Relaxed structures from a DFT study of P substituting for Al at the Σ5 (210)[001] symmetric tilt grain boundary in CsCl-type NiAl

They can include metastable forms and reference structures, such as a clean host or a free molecule. Learned potentials proposed many of the starting structures, and made any amorphous part.

A periodic cell (Al87Ni88P), relaxed in r2SCAN with the first 24 atoms held:
176
Lattice="5.7275 6.4036 0 -5.7275 6.4036 0 0 0 28.8485" pbc="T T T"
Al -2.148 4.396 0.746
Al 0.716 4.396 0.746
Al 3.58 4.396 0.746
Al 0.716 10.8 0.746
Ni -3.58 6.177 1.605
Ni -0.716 6.177 1.605
Ni 2.148 6.177 1.605
Ni 5.012 6.177 1.605
Al 0.716 1.721 1.888
Al -2.148 8.125 1.888
Al 0.716 8.125 1.888
Al 3.58 8.125 1.888
Ni -2.148 4.043 27.233
Ni 0.716 4.044 27.233
Ni 3.58 4.043 27.233
Ni 0.716 10.447 27.233
Al -0.716 2.226 28.099
Al -3.58 8.63 28.099
Al -0.716 8.63 28.099
Al 2.148 8.63 28.099
Ni -5.012 6.721 28.502
Ni -2.148 6.721 28.502
Ni 0.716 6.721 28.502
Ni 3.58 6.721 28.502
Ni -0.716 3.616 2.643
Ni 2.149 3.614 2.64
Ni -0.715 10.018 2.637
Ni 2.147 10.018 2.639
Al -2.149 5.539 3.392
Al 0.718 5.539 3.392
Al 3.581 5.54 3.39
Al 0.715 11.943 3.39
Ni -0.716 1.118 3.926
Ni -3.581 7.519 3.924
Ni -0.716 7.518 3.924
Ni 2.148 7.519 3.924
Al -2.151 2.993 4.583
Al 0.718 2.993 4.582
Al -2.145 9.395 4.581
Al 0.713 9.395 4.581
Ni -3.589 4.889 5.271
Ni -0.716 4.887 5.27
Ni 2.156 4.889 5.271
Ni -0.716 11.293 5.269
Al -5.014 6.834 5.876
Al -2.151 6.829 5.873
Al 0.717 6.829 5.873
Al 3.58 6.834 5.876
Ni -0.717 2.338 6.491
Ni -3.574 8.739 6.49
Ni -0.717 8.729 6.492
Ni 2.14 8.739 6.49
Al -2.16 4.266 7.176
Al 0.726 4.266 7.176
Al 3.587 4.264 7.186
Al 0.706 10.668 7.186
Ni -3.588 6.206 7.814
Ni -0.718 6.191 7.799
Ni 2.153 6.206 7.814
Ni 5.01 6.209 7.819
Al 0.716 1.727 8.432
Al -2.145 8.121 8.443
Al 0.71 8.122 8.443
Al 3.576 8.131 8.432
Ni -0.718 3.668 9.08
Ni 2.163 3.655 9.111
Ni -0.718 10.047 9.13
Ni 2.128 10.058 9.111
Al -2.157 5.567 9.733
Al 0.72 5.567 9.733
Al 3.587 5.561 9.751
Al 0.704 11.964 9.751
Ni -0.718 1.09 10.365
Ni -3.593 7.488 10.369
Ni -0.719 7.469 10.382
Ni 2.156 7.488 10.369
Al -2.143 3.019 10.964
Al 0.705 3.018 10.964
Al -2.126 9.386 11.03
Al 0.689 9.386 11.03
Ni -3.585 4.893 11.677
Ni -0.719 4.928 11.677
Ni 2.147 4.894 11.676
Ni -0.719 11.273 11.716
Al -5.026 6.832 12.308
Al -2.175 6.848 12.286
Al 0.736 6.847 12.287
Al 3.587 6.832 12.308
Ni -0.72 2.365 12.802
Ni 2.105 2.361 12.805
Ni 2.183 8.764 12.805
Ni -0.719 8.713 13.058
Al -2.133 4.198 13.668
Al 0.695 4.198 13.668
Al 3.535 4.185 13.669
Al 0.755 10.589 13.669
Ni 5.009 6.047 14.094
Ni -3.57 6.101 14.076
Ni -0.72 6.142 14.069
Ni 2.132 6.102 14.076
Al -3.592 8.415 15.138
Al 2.15 8.414 15.139
Al -0.721 2.002 15.157
P -0.722 8.265 15.289
Ni -5 6.645 16.027
Ni 3.561 6.645 16.026
Ni -2.119 6.662 16.036
Ni 0.678 6.662 16.036
Al -3.583 4.685 16.297
Al -0.72 4.667 16.308
Al 2.142 4.686 16.297
Al -0.72 11.13 16.312
Ni -2.168 2.782 17.048
Ni 0.726 2.782 17.047
Ni -2.087 9.164 16.958
Ni 0.643 9.163 16.958
Al -0.72 0.867 17.805
Al -3.58 7.264 17.813
Al 2.14 7.264 17.812
Al -0.72 7.228 17.871
Ni -2.167 5.272 18.332
Ni 0.727 5.272 18.332
Ni 3.584 5.282 18.336
Ni 0.705 11.685 18.336
Al -0.72 3.408 18.987
Al 2.166 3.399 18.972
Al -0.72 9.799 18.984
Al 2.122 9.802 18.973
Ni 0.717 1.523 19.683
Ni -2.154 7.906 19.701
Ni 0.715 7.906 19.701
Ni 3.572 7.926 19.683
Al -3.588 5.965 20.288
Al -0.719 5.954 20.3
Al 2.15 5.965 20.288
Al 5.009 5.973 20.284
Ni -2.158 4.056 20.897
Ni 0.721 4.056 20.897
Ni 3.581 4.059 20.895
Ni 0.71 10.463 20.895
Al -0.718 2.129 21.591
Al -3.581 8.532 21.596
Al -0.718 8.53 21.598
Al 2.145 8.531 21.596
Ni -5.015 6.591 22.227
Ni -2.152 6.586 22.233
Ni 0.716 6.586 22.233
Ni 3.579 6.591 22.227
Al -3.584 4.669 22.85
Al -0.718 4.667 22.849
Al -0.718 11.075 22.85
Al 2.149 4.67 22.85
Ni -2.149 2.735 23.513
Ni 0.714 2.735 23.513
Ni -2.148 9.14 23.516
Ni 0.714 9.14 23.516
Al -0.717 0.831 24.157
Al -3.582 7.235 24.159
Al -0.717 7.235 24.159
Al 2.148 7.235 24.159
Ni -2.15 5.322 24.788
Ni 0.716 5.322 24.788
Ni 3.58 5.322 24.793
Ni 0.714 11.725 24.792
Al -0.716 3.394 25.392
Al 2.147 3.393 25.393
Al -0.716 9.797 25.394
Al 2.148 9.797 25.393
Ni 0.715 1.505 26.104
Ni -2.149 7.909 26.104
Ni 0.716 7.909 26.104
Ni 3.58 7.908 26.104
Al -3.58 5.967 26.725
Al -0.716 5.967 26.724
Al 2.148 5.967 26.726
Al 5.011 5.967 26.726

A periodic cell (Al87Ni88P), relaxed in r2SCAN with the first 24 atoms held:
176
Lattice="5.7275 6.4036 0 -5.7275 6.4036 0 0 0 28.8485" pbc="T T T"
Al -2.148 4.396 0.746
Al 0.716 4.396 0.746
Al 3.58 4.396 0.746
Al 0.716 10.8 0.746
Ni -3.58 6.177 1.605
Ni -0.716 6.177 1.605
Ni 2.148 6.177 1.605
Ni 5.012 6.177 1.605
Al 0.716 1.721 1.888
Al -2.148 8.125 1.888
Al 0.716 8.125 1.888
Al 3.58 8.125 1.888
Ni -2.148 4.043 27.233
Ni 0.716 4.044 27.233
Ni 3.58 4.043 27.233
Ni 0.716 10.447 27.233
Al -0.716 2.226 28.099
Al -3.58 8.63 28.099
Al -0.716 8.63 28.099
Al 2.148 8.63 28.099
Ni -5.012 6.721 28.502
Ni -2.148 6.721 28.502
Ni 0.716 6.721 28.502
Ni 3.58 6.721 28.502
Ni -0.715 3.614 2.644
Ni 2.148 3.614 2.639
Ni -0.716 10.017 2.639
Ni 2.148 10.017 2.644
Al -2.148 5.537 3.388
Al 0.716 5.538 3.389
Al 3.58 5.539 3.389
Al 0.716 11.941 3.389
Ni -0.715 1.113 3.928
Ni -3.578 7.518 3.922
Ni -0.718 7.518 3.922
Ni 2.146 7.516 3.928
Al -2.149 2.984 4.582
Al 0.721 2.988 4.582
Al -2.148 9.394 4.583
Al 0.71 9.392 4.582
Ni -3.58 4.88 5.261
Ni -0.717 4.88 5.261
Ni 2.149 4.888 5.265
Ni -0.718 11.292 5.265
Al -5.008 6.828 5.872
Al -2.149 6.826 5.87
Al 0.71 6.828 5.872
Al 3.579 6.828 5.878
Ni -0.708 2.323 6.49
Ni -3.573 8.732 6.499
Ni -0.725 8.732 6.499
Ni 2.138 8.727 6.49
Al -2.15 4.249 7.167
Al 0.718 4.263 7.171
Al 3.578 4.273 7.178
Al 0.71 10.667 7.171
Ni -3.579 6.192 7.797
Ni -0.72 6.192 7.797
Ni 2.133 6.215 7.817
Ni 5.022 6.215 7.817
Al 3.578 8.124 8.432
Al 0.743 1.712 8.455
Al -2.15 8.119 8.454
Al 0.684 8.116 8.455
Ni -0.697 3.635 9.086
Ni 2.141 3.676 9.092
Ni 2.124 10.038 9.086
Ni -0.714 10.08 9.093
Al -2.151 5.52 9.681
Al 0.705 5.567 9.748
Al 3.577 5.585 9.738
Al 0.722 11.971 9.748
Ni -0.709 1.1 10.367
Ni 2.136 7.503 10.366
Ni -3.507 7.424 10.475
Ni -0.796 7.423 10.475
Al -2.151 9.452 10.945
Al -2.151 3.013 10.969
Al 0.731 3.007 10.989
Al 0.695 9.411 10.989
Ni 2.152 4.889 11.688
Ni -3.525 4.952 11.7
Ni -0.777 4.952 11.7
Ni -0.725 11.293 11.688
Al -5.079 6.83 12.314
P -2.151 6.818 12.28
Al 0.778 6.83 12.313
Al 3.576 6.848 12.299
Ni -0.714 2.375 12.803
Ni -3.512 8.658 12.802
Ni -0.791 8.657 12.802
Ni 2.138 8.778 12.804
Al 3.577 4.142 13.673
Al 0.713 4.185 13.661
Al 0.713 10.589 13.661
Al -2.151 4.105 13.751
Ni -3.481 6.15 13.98
Ni -0.818 6.148 13.98
Ni 2.17 6.057 14.082
Ni 4.983 6.057 14.082
Al -0.71 1.989 15.162
Al -3.581 8.432 15.189
Al -0.722 8.432 15.19
Al 2.133 8.392 15.162
Ni -4.978 6.609 15.982
Ni -2.151 6.632 16.034
Ni 0.675 6.609 15.982
Ni 3.576 6.628 16.029
Al -3.574 4.677 16.309
Al -0.729 4.676 16.308
Al 2.142 4.682 16.31
Al -0.718 11.086 16.31
Ni -2.153 2.78 17.043
Ni 0.706 2.787 17.057
Ni -2.152 9.193 17.073
Ni 0.716 9.191 17.058
Al -0.705 0.852 17.79
Al -3.586 7.265 17.808
Al -0.716 7.265 17.808
Al 2.13 7.255 17.79
Ni -2.15 5.285 18.345
Ni 0.704 5.283 18.335
Ni 3.577 5.288 18.342
Ni 0.722 11.687 18.335
Al -0.723 3.403 18.995
Al 2.141 3.41 19
Al -0.715 9.814 19
Al 2.149 9.806 18.995
Ni 0.708 1.508 19.68
Ni -2.151 7.917 19.682
Ni 0.718 7.912 19.68
Ni 3.577 7.902 19.673
Al -3.581 5.973 20.291
Al -0.719 5.973 20.291
Al 2.143 5.969 20.288
Al 5.012 5.969 20.288
Ni -2.15 4.065 20.904
Ni 0.708 4.064 20.906
Ni 3.578 4.067 20.905
Ni 0.72 10.468 20.907
Al -0.72 2.129 21.59
Al -3.584 8.536 21.59
Al -0.716 8.536 21.591
Al 2.149 8.533 21.59
Ni -5.013 6.596 22.227
Ni -2.149 6.6 22.229
Ni 0.715 6.596 22.228
Ni 3.578 6.593 22.228
Al -3.579 4.676 22.853
Al -0.719 4.676 22.853
Al 2.145 4.675 22.852
Al -0.716 11.078 22.853
Ni -2.148 2.738 23.511
Ni 0.713 2.739 23.512
Ni -2.149 9.143 23.51
Ni 0.717 9.143 23.512
Al -0.717 0.834 24.158
Al -3.581 7.239 24.158
Al -0.716 7.239 24.158
Al 2.147 7.238 24.158
Ni -2.148 5.326 24.794
Ni 0.715 5.324 24.792
Ni 3.579 5.323 24.793
Ni 0.716 11.728 24.792
Al -0.717 3.395 25.392
Al 2.147 3.395 25.392
Al -0.716 9.798 25.392
Al 2.148 9.799 25.392
Ni 0.716 1.506 26.104
Ni -2.148 7.909 26.104
Ni 0.716 7.91 26.104
Ni 3.58 7.91 26.103
Al -3.58 5.968 26.726
Al -0.716 5.968 26.726
Al 2.148 5.968 26.726
Al 5.012 5.967 26.726

A periodic cell (Al87Ni88P), relaxed in r2SCAN with the first 24 atoms held:
176
Lattice="5.7275 6.4036 0 -5.7275 6.4036 0 0 0 28.8485" pbc="T T T"
Al -2.148 4.396 0.746
Al 0.716 4.396 0.746
Al 3.58 4.396 0.746
Al 0.716 10.8 0.746
Ni -3.58 6.177 1.605
Ni -0.716 6.177 1.605
Ni 2.148 6.177 1.605
Ni 5.012 6.177 1.605
Al 0.716 1.721 1.888
Al -2.148 8.125 1.888
Al 0.716 8.125 1.888
Al 3.58 8.125 1.888
Ni -2.148 4.043 27.233
Ni 0.716 4.044 27.233
Ni 3.58 4.043 27.233
Ni 0.716 10.447 27.233
Al -0.716 2.226 28.099
Al -3.58 8.63 28.099
Al -0.716 8.63 28.099
Al 2.148 8.63 28.099
Ni -5.012 6.721 28.502
Ni -2.148 6.721 28.502
Ni 0.716 6.721 28.502
Ni 3.58 6.721 28.502
Ni -0.716 3.618 2.64
Ni 2.147 3.618 2.638
Ni -0.715 10.021 2.638
Ni 2.149 10.021 2.639
Al -2.148 5.547 3.388
Al 0.715 5.547 3.388
Al 3.58 5.546 3.388
Al 0.717 11.95 3.388
Ni -0.717 1.123 3.923
Ni -3.581 7.531 3.923
Ni -0.716 7.531 3.923
Ni 2.148 7.527 3.923
Al -2.148 3.001 4.582
Al 0.714 3.003 4.58
Al -2.148 9.408 4.579
Al 0.717 9.407 4.58
Ni -3.578 4.903 5.265
Ni -0.719 4.903 5.264
Ni 2.146 4.904 5.261
Ni -0.715 11.308 5.261
Al -5.011 6.848 5.871
Al -2.149 6.849 5.868
Al 0.713 6.848 5.871
Al 3.579 6.846 5.873
Ni -0.718 2.347 6.493
Ni 2.147 8.75 6.492
Ni -3.581 8.756 6.49
Ni -0.717 8.756 6.489
Al -2.149 4.283 7.174
Al 0.711 4.289 7.169
Al 3.578 4.294 7.168
Al 0.718 10.693 7.169
Ni -3.575 6.226 7.804
Ni -0.724 6.226 7.805
Ni 2.14 6.234 7.809
Ni 5.015 6.234 7.809
Al 0.719 1.748 8.44
Al -2.15 8.15 8.432
Al 3.578 8.149 8.447
Al 0.709 8.151 8.44
Ni -0.718 3.687 9.094
Ni 2.139 3.698 9.077
Ni -0.711 10.102 9.077
Ni 2.144 10.091 9.094
Al -5.004 5.603 9.738
Al -2.15 5.596 9.745
Al 0.704 5.603 9.739
Al 3.577 5.61 9.729
Ni -0.697 1.111 10.391
Ni -3.578 7.507 10.392
Ni -0.723 7.506 10.393
Ni 2.124 7.515 10.391
Al -2.151 9.437 10.908
Al -2.151 3.05 10.967
Al 0.725 3.039 10.977
Al 0.701 9.442 10.977
Ni -3.587 4.944 11.69
Ni -0.715 4.944 11.69
Ni 2.131 4.94 11.674
Ni -0.706 11.344 11.674
Al -2.152 6.885 12.326
Al 3.577 6.922 12.29
Al -5.01 6.893 12.383
Al 0.707 6.893 12.384
Ni -0.711 2.409 12.794
Ni 2.136 8.812 12.793
Ni 2.21 2.485 12.855
Ni -0.787 8.888 12.855
P 3.577 4.287 13.297
Al -2.151 4.169 13.684
Al 0.655 4.176 13.726
Al 0.77 10.578 13.725
Ni 2.248 5.929 14.074
Ni 4.906 5.929 14.075
Ni -3.556 6.072 14.096
Ni -0.748 6.073 14.096
Al -0.734 1.924 15.144
Al 2.158 8.327 15.143
Al -3.605 8.35 15.197
Al -0.699 8.35 15.197
Ni -5.06 6.54 16.006
Ni 0.756 6.539 16.004
Ni -2.152 6.58 16.046
Ni 3.576 6.562 16.063
Al -3.578 4.629 16.339
Al -0.726 4.629 16.339
Al 2.156 4.6 16.357
Al -0.731 11.003 16.357
Ni -2.153 2.724 17.062
Ni 0.692 2.72 17.065
Ni -2.152 9.111 17.082
Ni 0.731 9.123 17.064
Al -0.717 0.806 17.826
Al -3.605 7.198 17.81
Al -0.697 7.198 17.809
Al 2.141 7.209 17.825
Ni -2.151 5.24 18.364
Ni 0.718 5.229 18.359
Ni 3.577 5.233 18.372
Ni 0.708 11.634 18.36
Al -0.723 3.359 19.01
Al 2.14 3.352 19.011
Al -0.714 9.756 19.011
Al 2.148 9.763 19.01
Ni 0.71 1.463 19.7
Ni -2.151 7.867 19.674
Ni 0.716 7.866 19.7
Ni 3.576 7.867 19.699
Al -3.583 5.929 20.304
Al -0.718 5.929 20.304
Al 2.144 5.927 20.309
Al 5.01 5.928 20.309
Ni -2.15 4.026 20.92
Ni 0.714 4.022 20.918
Ni 3.578 4.023 20.917
Ni 0.714 10.426 20.918
Al -0.719 2.097 21.605
Al -3.579 8.498 21.599
Al -0.72 8.498 21.599
Al 2.146 8.5 21.605
Ni -5.012 6.565 22.241
Ni -2.149 6.565 22.24
Ni 0.713 6.565 22.242
Ni 3.578 6.567 22.241
Al -3.582 4.648 22.862
Al -0.717 4.648 22.862
Al 2.147 4.648 22.861
Al -0.718 11.052 22.861
Ni -2.149 2.717 23.521
Ni 0.717 2.716 23.518
Ni -2.149 9.119 23.517
Ni 0.713 9.12 23.518
Al -0.716 0.816 24.166
Al -3.58 7.219 24.165
Al -0.717 7.219 24.166
Al 2.146 7.22 24.166
Ni -2.148 5.308 24.798
Ni 0.715 5.309 24.797
Ni 3.579 5.309 24.796
Ni 0.716 11.713 24.797
Al -0.715 3.382 25.397
Al 2.148 3.383 25.397
Al -0.717 9.786 25.397
Al 2.146 9.786 25.397
Ni 0.716 1.499 26.107
Ni -2.148 7.902 26.106
Ni 0.715 7.902 26.107
Ni 3.58 7.902 26.107
Al -3.58 5.962 26.729
Al -0.716 5.963 26.729
Al 2.148 5.963 26.729
Al 5.011 5.962 26.729

A periodic cell (Al87Ni88P), relaxed in r2SCAN with the first 24 atoms held:
176
Lattice="5.7275 6.4036 0 -5.7275 6.4036 0 0 0 28.8485" pbc="T T T"
Al -2.148 4.396 0.746
Al 0.716 4.396 0.746
Al 3.58 4.396 0.746
Al 0.716 10.8 0.746
Ni -3.58 6.177 1.605
Ni -0.716 6.177 1.605
Ni 2.148 6.177 1.605
Ni 5.012 6.177 1.605
Al 0.716 1.721 1.888
Al -2.148 8.125 1.888
Al 0.716 8.125 1.888
Al 3.58 8.125 1.888
Ni -2.148 4.043 27.233
Ni 0.716 4.044 27.233
Ni 3.58 4.043 27.233
Ni 0.716 10.447 27.233
Al -0.716 2.226 28.099
Al -3.58 8.63 28.099
Al -0.716 8.63 28.099
Al 2.148 8.63 28.099
Ni -5.012 6.721 28.502
Ni -2.148 6.721 28.502
Ni 0.716 6.721 28.502
Ni 3.58 6.721 28.502
Ni -0.716 3.614 2.64
Ni 2.148 3.614 2.64
Ni -0.716 10.017 2.64
Ni 2.148 10.018 2.64
Al -2.148 5.54 3.39
Al 0.716 5.539 3.39
Al 3.58 5.539 3.39
Al 0.716 11.942 3.39
Ni -0.716 1.114 3.927
Ni -3.581 7.519 3.926
Ni -0.716 7.519 3.925
Ni 2.149 7.518 3.926
Al -2.147 2.991 4.582
Al 0.714 2.991 4.582
Al -2.149 9.395 4.582
Al 0.717 9.395 4.582
Ni -3.58 4.889 5.268
Ni -0.717 4.89 5.267
Ni 2.147 4.889 5.268
Ni -0.716 11.291 5.267
Al -5.013 6.829 5.878
Al -2.149 6.832 5.875
Al 0.715 6.832 5.875
Al 3.579 6.829 5.878
Ni -0.717 2.33 6.494
Ni -3.584 8.735 6.491
Ni -0.717 8.738 6.49
Ni 2.15 8.736 6.491
Al -2.146 4.266 7.176
Al 0.711 4.266 7.176
Al 3.577 4.267 7.177
Al 0.716 10.67 7.177
Ni -3.58 6.204 7.816
Ni -0.718 6.209 7.813
Ni 2.144 6.203 7.816
Ni 5.01 6.202 7.82
Al 0.712 1.716 8.445
Al -2.152 8.128 8.437
Al 0.716 8.128 8.437
Al 3.579 8.12 8.444
Ni -0.719 3.653 9.1
Ni 2.136 3.657 9.092
Ni -0.718 10.067 9.095
Ni 2.155 10.06 9.092
Al -2.145 5.562 9.743
Al 0.708 5.562 9.743
Al 3.571 5.562 9.749
Al 0.72 11.965 9.749
Ni -0.719 1.058 10.397
Ni -3.576 7.473 10.383
Ni -0.719 7.489 10.37
Ni 2.139 7.473 10.384
Al -2.154 2.991 10.981
Al 0.715 2.991 10.981
Al -2.157 9.418 10.968
Al 0.72 9.418 10.968
Ni -3.561 4.893 11.698
Ni -0.719 4.882 11.691
Ni 2.123 4.893 11.698
Ni -0.719 11.306 11.691
Al -4.986 6.825 12.339
Al -2.132 6.837 12.309
Al 0.694 6.837 12.309
Al 3.549 6.824 12.339
Ni -0.72 2.325 12.807
Ni -3.558 8.754 12.823
Ni -0.719 8.787 12.789
Ni 2.119 8.754 12.823
Al -2.143 4.134 13.675
Al 0.705 4.134 13.674
Al 3.561 4.198 13.682
Al 0.729 10.602 13.682
Ni -3.498 6.079 14.132
Ni -0.719 6.056 14.102
Ni 2.061 6.079 14.132
Ni 5.009 6.079 14.077
Al -0.719 8.435 15.114
Al -0.719 1.974 15.165
Al -3.567 8.389 15.189
Al 2.129 8.389 15.19
Ni -5.019 6.594 16.02
Ni 3.582 6.594 16.019
Ni -2.054 6.674 16.146
Ni 0.617 6.673 16.145
Al -0.719 4.616 16.246
Al -3.566 4.679 16.333
Al 2.128 4.678 16.332
Al -0.719 11.059 16.323
Ni -2.151 2.782 17.055
Ni 0.71 2.782 17.055
Ni -2.11 9.132 17.098
Ni 0.667 9.13 17.099
Al -0.719 0.853 17.809
P -0.718 7.242 17.833
Al -3.648 7.261 17.811
Al 2.211 7.26 17.811
Ni -2.095 5.344 18.346
Ni 0.659 5.343 18.346
Ni 3.57 5.28 18.346
Ni 0.721 11.684 18.346
Al -0.719 3.413 18.999
Al 2.137 3.417 18.994
Al 2.153 9.821 18.993
Al -0.719 9.861 19.022
Ni -2.074 7.879 19.567
Ni 0.637 7.879 19.567
Ni 0.709 1.526 19.694
Ni 3.582 7.93 19.694
Al -0.718 5.941 20.346
Al -3.574 5.978 20.292
Al 2.138 5.978 20.292
Al 5.01 5.983 20.298
Ni -2.162 4.052 20.916
Ni 0.727 4.052 20.915
Ni 3.573 4.072 20.905
Ni 0.72 10.475 20.905
Al -0.718 2.133 21.601
Al -3.556 8.525 21.57
Al -0.717 8.527 21.573
Al 2.12 8.525 21.571
Ni -5.003 6.607 22.227
Ni -2.147 6.587 22.245
Ni 0.713 6.587 22.246
Ni 3.568 6.607 22.226
Al -0.717 11.084 22.848
Al -3.585 4.672 22.857
Al -0.717 4.663 22.866
Al 2.151 4.672 22.857
Ni -2.158 2.732 23.514
Ni 0.725 2.732 23.514
Ni -2.143 9.138 23.499
Ni 0.709 9.138 23.499
Al -0.717 0.833 24.155
Al -3.576 7.236 24.161
Al -0.716 7.236 24.164
Al 2.143 7.236 24.161
Ni -2.148 5.317 24.799
Ni 0.715 5.317 24.799
Ni 3.58 5.324 24.793
Ni 0.714 11.728 24.793
Al -0.716 3.389 25.393
Al 2.153 3.392 25.392
Al -0.716 9.798 25.388
Al 2.143 9.796 25.392
Ni 0.717 1.505 26.101
Ni -2.146 7.91 26.106
Ni 0.714 7.91 26.106
Ni 3.579 7.909 26.101
Al -3.58 5.967 26.727
Al -0.716 5.967 26.729
Al 2.148 5.967 26.727
Al 5.011 5.967 26.726

A periodic cell (Al87Ni88P), relaxed in r2SCAN with the first 24 atoms held:
176
Lattice="5.7275 6.4036 0 -5.7275 6.4036 0 0 0 28.8485" pbc="T T T"
Al -2.148 4.396 0.746
Al 0.716 4.396 0.746
Al 3.58 4.396 0.746
Al 0.716 10.8 0.746
Ni -3.58 6.177 1.605
Ni -0.716 6.177 1.605
Ni 2.148 6.177 1.605
Ni 5.012 6.177 1.605
Al 0.716 1.721 1.888
Al -2.148 8.125 1.888
Al 0.716 8.125 1.888
Al 3.58 8.125 1.888
Ni -2.148 4.043 27.233
Ni 0.716 4.044 27.233
Ni 3.58 4.043 27.233
Ni 0.716 10.447 27.233
Al -0.716 2.226 28.099
Al -3.58 8.63 28.099
Al -0.716 8.63 28.099
Al 2.148 8.63 28.099
Ni -5.012 6.721 28.502
Ni -2.148 6.721 28.502
Ni 0.716 6.721 28.502
Ni 3.58 6.721 28.502
Ni -0.716 3.616 2.643
Ni 2.148 3.617 2.637
Ni -0.716 10.021 2.637
Ni 2.148 10.019 2.643
Al -2.148 5.538 3.391
Al 0.719 5.542 3.392
Al 3.58 5.544 3.395
Al 0.713 11.946 3.392
Ni -0.718 1.12 3.926
Ni -3.58 7.52 3.922
Ni -0.717 7.52 3.922
Ni 2.148 7.523 3.925
Al -2.148 2.996 4.588
Al 0.718 2.997 4.58
Al -2.149 9.402 4.577
Al 0.713 9.4 4.58
Ni -3.588 4.889 5.269
Ni -0.709 4.89 5.27
Ni 2.151 4.896 5.279
Ni -0.72 11.3 5.279
Al -5.016 6.839 5.875
Al -2.149 6.828 5.865
Al 0.718 6.838 5.875
Al 3.579 6.847 5.884
Ni -0.707 2.355 6.498
Ni -3.58 8.741 6.476
Ni -0.718 8.741 6.475
Ni 2.136 8.759 6.499
Al -2.15 4.279 7.177
Al 0.738 4.27 7.2
Al 3.578 4.277 7.192
Al 0.69 10.674 7.2
Ni -3.593 6.202 7.808
Ni -0.707 6.202 7.809
Ni 2.137 6.227 7.821
Ni 5.019 6.228 7.821
Al 0.728 1.742 8.443
Al -2.15 8.11 8.378
Al 0.7 8.145 8.444
Al 3.578 8.153 8.437
Ni -0.718 3.688 9.098
Ni 2.143 10.091 9.097
Ni 2.221 3.647 9.203
Ni -0.796 10.05 9.204
Al -2.151 5.585 9.75
Al 3.577 5.637 9.718
Al 0.704 5.587 9.754
Al 0.723 11.991 9.754
Ni -0.705 1.088 10.375
Ni 2.131 7.491 10.375
Ni -3.507 7.578 10.391
Ni -0.795 7.577 10.392
Al -2.151 3.001 10.978
Al 0.667 3.013 10.977
P -2.151 9.433 10.953
Al 0.758 9.415 10.977
Ni 2.209 4.843 11.659
Ni -3.584 4.879 11.691
Ni -0.72 4.88 11.69
Ni -0.782 11.246 11.659
Al -4.985 6.839 12.291
Al 0.682 6.839 12.292
Al 3.577 6.831 12.306
Al -2.151 6.775 12.354
Ni -3.473 8.818 12.714
Ni -0.829 8.818 12.714
Ni -0.706 2.325 12.812
Ni 2.13 8.728 12.812
Al -2.151 4.13 13.676
Al 0.73 4.141 13.656
Al 0.695 10.543 13.658
Al 3.577 4.212 13.801
Ni -3.601 6.023 14.086
Ni -0.701 6.022 14.086
Ni 2.11 6.091 14.058
Ni 5.045 6.091 14.058
Al -3.585 8.382 15.109
Al -0.717 8.382 15.109
Al -0.722 1.987 15.171
Al 2.147 8.39 15.171
Ni -5.002 6.619 16.025
Ni -2.151 6.613 16.009
Ni 0.699 6.619 16.025
Ni 3.577 6.595 16.011
Al -3.581 4.661 16.315
Al -0.722 4.66 16.314
Al 2.129 4.669 16.313
Al -0.703 11.073 16.314
Ni 0.722 2.766 17.044
Ni -2.152 9.18 17.016
Ni 0.702 9.17 17.044
Ni -2.152 2.766 17.056
Al -0.72 0.846 17.801
Al 2.145 7.249 17.801
Al -3.574 7.256 17.802
Al -0.727 7.256 17.802
Ni -2.15 5.275 18.34
Ni 0.71 5.275 18.341
Ni 3.577 5.273 18.338
Ni 0.717 11.679 18.341
Al -0.716 3.395 18.991
Al 2.149 3.396 18.986
Al -0.722 9.8 18.986
Al 2.143 9.799 18.991
Ni 0.718 1.5 19.678
Ni -2.15 7.904 19.686
Ni 0.709 7.904 19.678
Ni 3.577 7.904 19.677
Al -3.581 5.962 20.29
Al -0.719 5.962 20.29
Al 2.146 5.963 20.288
Al 5.01 5.963 20.288
Ni -2.149 4.056 20.903
Ni 0.716 4.056 20.9
Ni 3.578 4.056 20.898
Ni 0.713 10.46 20.9
Al -0.717 2.125 21.588
Al -3.581 8.528 21.591
Al -0.717 8.528 21.591
Al 2.146 8.528 21.588
Ni -5.013 6.591 22.227
Ni -2.149 6.589 22.231
Ni 0.715 6.591 22.227
Ni 3.578 6.591 22.224
Al 2.147 4.67 22.85
Al -0.718 11.074 22.85
Al -3.582 4.67 22.851
Al -0.716 4.67 22.851
Ni -2.148 2.735 23.51
Ni 0.715 2.735 23.51
Ni -2.149 9.139 23.511
Ni 0.715 9.139 23.51
Al -0.717 0.831 24.156
Al -3.581 7.235 24.158
Al -0.716 7.235 24.158
Al 2.148 7.235 24.157
Ni -2.148 5.321 24.79
Ni 0.716 5.321 24.791
Ni 3.579 5.321 24.791
Ni 0.715 11.725 24.791
Al -0.716 3.393 25.392
Al 2.147 3.393 25.392
Al -0.716 9.796 25.392
Al 2.147 9.796 25.392
Ni 0.716 1.505 26.103
Ni -2.148 7.909 26.103
Ni 0.716 7.909 26.103
Ni 3.58 7.909 26.103
Al -3.58 5.966 26.725
Al -0.716 5.967 26.725
Al 2.148 5.967 26.725
Al 5.011 5.967 26.725
